| crystal | space group | case | functional | remark | result |
|---|---|---|---|---|---|
| MgPb2SSe2 | P-3m1 | - | r2SCAN | - | orientationally averaged effective hole mass (harmonic average) 0.211 mₑ |
| Cd3BeSeTe3 | Pmm2 | at the lattice parameters of Hg3BeSeTe3 | r2SCAN | without LO-TO splitting | highest-frequency Γ mode without LO–TO splitting 430 1/cm |
| LiNbOsPb | F-43m | - | r2SCAN | - | ρ_calc 12.49 g/cc; average nearest-neighbor distance ⟨d_NN⟩ 2.779 Å; lattice parameter a 6.418 Å; mean bond length between the Pb site and its 8 nearest neighbours 2.779 Å |
| PbSi5C6 | C222 | - | HLE16 | - | conduction-band effective mass 0.40 mₑ |
| CuAgTe4O10 | P-1 | - | MACE-MPA-0+D3(BJ) (machine-learned potential) | - | average volume per atom 14.6 Å³/atom |
| Cu2Al3 | P-3m1 | [11-20]–[0001] shear strain: +3.6% | PBEsol | without LO-TO splitting | highest-frequency Γ mode without LO–TO splitting 357 1/cm |
| Sc4IrAu | P4/mmm | on the lattice of Ti4IrAu | WC | - | net magnetic moment μ 0.49 μB/atom |
| SiGe | C2/m | - | PET-MAD-S 1.6 (machine-learned potential) | - | average volume per atom 21.4 Å³/atom |